Computed values

Calculations on Ni3Cu in I4/mmm with PBE yield a magnetization M of 0.39 Bohr magnetons per atom.

With PBEsol, we obtain for Ba3Ru2O7 in I4/mmm (remark: doubtful) a magnetization M of 0.30 Bohr magnetons per atom.

With PBE, we obtain for hexagonal NiCoMn2Ge2 in P-6m2, hexagonal a magnetization M of 0.96 Bohr magnetons per atom.

Calculations on hexagonal FeTe in P63/mmc, hexagonal (on the lattice of MnTe) with PBE yield a magnetization M of 0.00 Bohr magnetons per atom.

With PBEsol, we obtain for MnFe2Pt4Ni5 in Pmmm (+2% uniaxial strain along [100], other dimensions held) a magnetization M of 1.19 Bohr magnetons per atom.

With r2SCAN, we obtain for Fe2SiO4 in Pnma a magnetization M of 0.00 Bohr magnetons per atom.

With PBE, we obtain for tetragonal Co2LuP2 in I4/mmm, tetragonal a magnetization M of 0.00 Bohr magnetons per atom.

With r2SCAN, we obtain for FeCoB2 in Amm2 a magnetization M of 0.27 Bohr magnetons per atom.